Simulation summary

Q: What does r2SCAN meta-GGA give for Bi2CaMn in P4/nmm, #129?
A: The formation energy from the elements is -0.51 eV/atom.

Q: What does HSE06 hybrid DFT give for Cs2NaBiBr6 in Fm-3m?
A: The calculated bandgap is 3.87 eV.

Q: What does evGW0 from r²SCAN give for beta-potassium borohydride?
A: The smallest direct gap from eigenvalue self-consistent GW0 is 10.21 eV.

Q: What does r²SCAN+U give for FeLiO4 in P4_2/n, #86?
A: The crystal density is 2.60 g/cc and the formation energy ΔE_cp relative to the most competing phases is 427 meV atom⁻¹.